Within ωB97M-V/C-PCM//B3LYP-D4, the aqueous cleavage of the In-N bond of InF2(H2O)-NHIn(OH)2(H2O) (a cluster model of InN) by H3PO4 (3 further explicit waters, etchant at 1 mol/L, a path on which the metal first binds the new group) (remark: this method missed its lab check; includes the metal's uptake of water; the metal may hold too few waters; forms with a further bridge, which can be much lower, were left out) is found to have a Gibbs energy of the reactant complex relative to the separated reactants (25 °C) of -109.5 kJ/mol, a Gibbs energy of the first transition state relative to the separated reactants (In-O forms, 25 °C) of -86.9 kJ/mol, a Gibbs energy of the intermediate relative to the separated reactants (with the bond whole and a new group other than water on the metal, 25 °C) of -127.2 kJ/mol, a Gibbs energy of the second transition state relative to the separated reactants (In-N breaks and H transfer, 25 °C) of -35.2 kJ/mol and a Gibbs energy of the product complex relative to the separated reactants (25 °C) of -146.9 kJ/mol.